Calculated properties

r2SCAN+rVV10 with HSE06 band edges run on 2H-MoS2, B_Mo defect (remark: further charges may be stable) finished: number of unpaired electrons in the 0 charge state = 1
r2SCAN with HSE06 band edges run on CuIn2PS2 [I-4m2], Ni_Cu defect finished: number of unpaired electrons in the +1 charge state = 2, number of unpaired electrons in the 0 charge state = 1
r2SCAN with HSE06 band edges run on La3AlO6 [Cmc21], Mg on Al's site finished: number of unpaired electrons in the +1 charge state = 0.00, number of unpaired electrons in the 0 charge state = 1, number of unpaired electrons in the -1 charge state = 0.00
r2SCAN+rVV10 with HSE06 band edges run on C4H7ClN2Na2O4S [Imma], V_S defect finished: number of unpaired electrons in the +1 charge state = 1, number of unpaired electrons in the 0 charge state = 0.00
r2SCAN+rVV10 with HSE06 band edges run on high-temperature GeS2, Sb_Ge defect, site 4e at 0.34 0.5 0.7 finished: number of unpaired electrons in the +1 charge state = 0.00, number of unpaired electrons in the 0 charge state = 1, number of unpaired electrons in the -1 charge state = 0.00
r2SCAN with HSE06 band edges run on Ba3Bi2(PO4)4 [C2/c], Pb on Bi's site finished: number of unpaired electrons in the +1 charge state = 0.00, number of unpaired electrons in the 0 charge state = 1, number of unpaired electrons in the -1 charge state = 0.00
r2SCAN with HSE06 band edges run on HgZnS2 [Cm], S on Zn's site, site 2a at 0.49 0 0.48 (remark: further charges may be stable) finished: number of unpaired electrons in the +3 charge state = 1, number of unpaired electrons in the +2 charge state = 0.00, number of unpaired electrons in the +1 charge state = 1, number of unpaired electrons in the 0 charge state = 0.00
r2SCAN with HSE06 band edges run on Dy2O3 [Ia-3], interstitial B (remark: further charges may be stable) finished: number of unpaired electrons in the +3 charge state = 0.00, number of unpaired electrons in the +1 charge state = 0.00, number of unpaired electrons in the 0 charge state = 1, number of unpaired electrons in the -1 charge state = 0.00
r2SCAN with HSE06 band edges run on Ba2ZnSi2O7 [C2/c], F_O defect, site 8f at 0.11 0.13 0.13 finished: number of unpaired electrons in the +1 charge state = 0.00, number of unpaired electrons in the 0 charge state = 1, number of unpaired electrons in the -1 charge state = 0.00
r2SCAN with HSE06 band edges run on K2AgSb3O9 [Pn-3], W_Sb defect (remark: further charges may be stable) finished: number of unpaired electrons in the +1 charge state = 0.00, number of unpaired electrons in the 0 charge state = 1
r2SCAN+rVV10 with HSE06 band edges run on CsSmSiS4 [P2_12_12_1], V_Cs defect (remark: further charges may be stable) finished: number of unpaired electrons in the 0 charge state = 1, number of unpaired electrons in the -1 charge state = 0.00
r2SCAN+rVV10 with HSE06 band edges run on Rb2K2OI2 [I4/mmm], Ba on Rb's site (remark: further charges may be stable) finished: number of unpaired electrons in the +1 charge state = 0.00, number of unpaired electrons in the 0 charge state = 1
r2SCAN with HSE06 band edges run on K4Nb8SiO18(PO4)4 [P-4m2], V_O defect, site 4j at 0.13 0 0.35 (remark: further charges may be stable; By its imaginary polar vibration the perfect crystal would distort at 0 K, and these numbers are for the undistorted form) finished: number of unpaired electrons in the +2 charge state = 0.00, number of unpaired electrons in the +1 charge state = 1
r2SCAN with HSE06 band edges run on CdSiAsP [I2_12_12_1], V_Si defect (remark: further charges may be stable) finished: number of unpaired electrons in the +2 charge state = 0.00, number of unpaired electrons in the +1 charge state = 1, number of unpaired electrons in the 0 charge state = 0.00, number of unpaired electrons in the -3 charge state = 1, number of unpaired electrons in the -4 charge state = 0.00
r2SCAN with HSE06 band edges run on HfSnO4 [Cmmm], Sb_Sn defect finished: number of unpaired electrons in the +1 charge state = 0.00, number of unpaired electrons in the 0 charge state = 1, number of unpaired electrons in the -1 charge state = 0.00
r2SCAN with HSE06 band edges run on Ba2Zr7O16 [R-3], Mn_Zr defect, site 3a at 0 0 0 finished: number of unpaired electrons in the +3 charge state = 2, number of unpaired electrons in the 0 charge state = 3, number of unpaired electrons in the -1 charge state = 4, number of unpaired electrons in the -2 charge state = 5
r2SCAN+rVV10 with HSE06 band edges run on MgSnAsP [I2_12_12_1], Cr_Sn defect finished: number of unpaired electrons in the +1 charge state = 1, number of unpaired electrons in the 0 charge state = 2, number of unpaired electrons in the -1 charge state = 3
r2SCAN with HSE06 band edges run on Sr6SnO8 [Fm-3m], N_O defect, site 24e at 0.21 0 0 (remark: further charges may be stable) finished: number of unpaired electrons in the +3 charge state = 2, number of unpaired electrons in the +1 charge state = 2, number of unpaired electrons in the 0 charge state = 1, number of unpaired electrons in the -1 charge state = 0.00
r2SCAN with HSE06 band edges run on Na14Cd2O9 [P-3], O_i defect finished: number of unpaired electrons in the +1 charge state = 1, number of unpaired electrons in the 0 charge state = 0.00, number of unpaired electrons in the -1 charge state = 1
r2SCAN with HSE06 band edges run on fresnoite (Ba2TiSi2O8), O_i defect finished: number of unpaired electrons in the +2 charge state = 2, number of unpaired electrons in the 0 charge state = 0.00, number of unpaired electrons in the -2 charge state = 0.00
r2SCAN with HSE06 band edges run on Sc2O2S [P6_3/mmc], N_O defect (remark: further charges may be stable) finished: number of unpaired electrons in the 0 charge state = 1, number of unpaired electrons in the -1 charge state = 0.00
r2SCAN with HSE06 band edges run on FeSi2 [Cmce], V_Fe defect, site 8f at 0 0.19 0.19 (remark: further charges may be stable) finished: number of unpaired electrons in the +2 charge state = 0.00, number of unpaired electrons in the +1 charge state = 1, number of unpaired electrons in the 0 charge state = 0.00, number of unpaired electrons in the -1 charge state = 1, number of unpaired electrons in the -2 charge state = 0.00
r2SCAN with HSE06 band edges run on CuBSe2 [Pna2_1], B_i defect (remark: further charges may be stable) finished: number of unpaired electrons in the +3 charge state = 0.00, number of unpaired electrons in the +1 charge state = 0.00, number of unpaired electrons in the -1 charge state = 0.00, number of unpaired electrons in the -2 charge state = 1
r2SCAN with HSE06 band edges run on pseudowollastonite-type BaGeO3, Sb_Ge defect, site 8f at 0.12 0.46 0.25 finished: number of unpaired electrons in the +1 charge state = 0.00, number of unpaired electrons in the 0 charge state = 1, number of unpaired electrons in the -1 charge state = 0.00
r2SCAN with HSE06 band edges run on monoclinic Y2O3, V_O defect, site 4i at 0.03 0 0.66 (remark: further charges may be stable) finished: number of unpaired electrons in the +2 charge state = 0.00, number of unpaired electrons in the +1 charge state = 1, number of unpaired electrons in the 0 charge state = 0.00, number of unpaired electrons in the -1 charge state = 1, number of unpaired electrons in the -2 charge state = 0.00
r2SCAN with HSE06 band edges run on Sr6ScAl(BO3)6 [R-3], N_O defect, site 18f at 0.03 0.88 0.14 finished: number of unpaired electrons in the +1 charge state = 0.00, number of unpaired electrons in the 0 charge state = 1, number of unpaired electrons in the -1 charge state = 0.00
r2SCAN with HSE06 band edges run on quartz-type GeO2, Cl_O defect finished: number of unpaired electrons in the +1 charge state = 0.00, number of unpaired electrons in the 0 charge state = 1, number of unpaired electrons in the -1 charge state = 0.00
r2SCAN with HSE06 band edges run on Sc2Se3 [Fddd], Co_Sc defect, site 16g at 0.12 0.12 0.04 finished: number of unpaired electrons in the 0 charge state = 0.00, number of unpaired electrons in the -1 charge state = 3, number of unpaired electrons in the -2 charge state = 2
r2SCAN with HSE06 band edges run on Sr2ZnN2 [I4/mmm], Eu_Sr defect (remark: further charges may be stable) finished: number of unpaired electrons in the +1 charge state = 6, number of unpaired electrons in the 0 charge state = 7
r2SCAN with HSE06 band edges run on AgMg2GaS4 [I-42m], Mg on Ag's site (remark: further charges may be stable) finished: number of unpaired electrons in the +1 charge state = 0.00, number of unpaired electrons in the 0 charge state = 1
r2SCAN with HSE06 band edges run on Mg2NF [I4_1/amd], F_i defect finished: number of unpaired electrons in the +2 charge state = 1, number of unpaired electrons in the +1 charge state = 0.00, number of unpaired electrons in the 0 charge state = 1, number of unpaired electrons in the -1 charge state = 0.00
r2SCAN+rVV10 with HSE06 band edges run on C16H8F4N2S2 [P2_1/c], O_F defect, site 4e at 0.17 0.05 0.11 finished: number of unpaired electrons in the 0 charge state = 1, number of unpaired electrons in the -1 charge state = 0.00